[r²SCAN] aluminum nitride (AlN) (space group P63mc, hexagonal), (10-10) cleavage through a layer of interstitial H, wurtzite structure, 6.47 H per nm² or 1 per primitive cell of the plane, neutral cell, cut between atomic planes 1.79 Å apart, with Al and N outermost on both sides: ideal work of separation (rigid, fully separated) = 4.833 J m⁻²
[r2SCAN + T-matrix and Boltzmann transport] zinc blende GaAs (space group F-43m, cubic), Ca substitutional on Ga (Ca_Ga), charge -1, no free-carrier scattering, 1e20 defects/cm³ (remark: this method missed its lab check on dopants that give free carriers; the defect's scattering is probably a little low): κ_L at 200 K = 27.6 W/m-K, κ_L at 400 K = 16.3 W/m-K, κ_L at 600 K = 11.6 W/m-K
[r2SCAN+rVV10] slab model of the tetragonal ZrO2 (101) surface (P42/nmc, free-standing, 5 cation layers), indexed on a 3.6 × 3.6 × 5.2 Å cell, with 4 HF taken up on each face per 45 Å² cell (remark: not checked against measurements): average bond length of 4-fold coordinated surface O = 2.24 Å, mean QTAIM charge of surface O with 4 nearest-neighbour cations = -1.33 e, ⟨M–H2O⟩ bond length for surface H2O on 1 metal center = 2.38 Å, net Bader charge averaged over surface H2O units each bonded to 1 metal ion = 0.04 e
[PBEsol ΔSCF on r2SCAN+rVV10 geometries] clean RuAl(110) surface, I atom (bonded to Hf, and to Al and 2 Ru of the surface; one of 2 alike) of intact adsorbed HfI4, coverage 1.00 per nm² (remark: not checked against measurements; partly dissociated, with a bond stretched by over 18%): I 3d5/2 BE shift (after adding the work function of the surface without adsorbates, reference: I attached to Hf in HfI4 vapor) = -1.58 eV
[GGA-PBEsol] Pt (space group Fm-3m), free-standing 2.94 nm thick (111) film, 13 atomic layers, 300 K, current along [10-1], by projection on atomic spheres: fraction of the ballistic conductance carried by layer 1 from the top = 7.1 %, fraction of the ballistic conductance carried by layer 2 from the top = 8.2 %, fraction of the ballistic conductance carried by layer 3 from the top = 7.7 %, fraction of the ballistic conductance carried by layer 4 from the top = 7.8 %, fraction of the ballistic conductance carried by layer 5 from the top = 7.6 %, fraction of the ballistic conductance carried by layer 6 from the top = 7.7 %
[r²SCAN] (321) twin boundary in rutile TiO2 (remark: may depend on the cell's size; a lower structure may exist; the boundary is a wide layer): r_void,max (void center to nearest nucleus) = 2.18 Å
[harmonic transition-state theory on optB88-vdW//rev-vdW-DF2] the reaction Mo(NH)Br4* → Mo(NH)Br3* + Br* on Mo/N-terminated β-Mo2N(001) (remark: the same calculation in rev-vdW-DF2 missed its lab check on barriers): log10 k_fwd (s⁻¹) at 200 °C = 10.0, log10 k_fwd (s⁻¹) at 300 °C = 10.5, log10 k_fwd (s⁻¹) at 400 °C = 10.8
[rev-vdW-DF2] reaction Ru(tmm)* → Ru(CH2C(CH)CH2)* + H* on Ru(10-11), tmm: trimethylenemethane (remark: this method missed its lab check): forward activation barrier from the adsorbed reactant = 0.40 eV